Simulation summary

crystal & space group & case & theory & remark & isotropic ¹⁷O hyperfine constant A$_{iso}$ [MHz] & uniaxial hyperfine constant b of the oxygen-17 nucleus (A∥ = a + 2b) [MHz] & quadrupolar coupling constant χ of oxygen-17 [MHz] & net unpaired spin inside the atomic Voronoi polyhedron [electrons] \\
\hline
monoclinic HfO2 & P21/c & Nb on Hf's site next to interstitial N, charge -1, spin 1/2, about C1 symmetry, nucleus: O with 1 N at 1.43 Å, 1 Nb at 2.00 Å and 3 Hf at 2.44 to 2.86 Å, part of the defect, 2.0 Å from the atom with the most spin & PBEsol on HSE06 geometries & this charge is never the stable one & -0.52 & 1.90 & -11.0 & -0.001 \\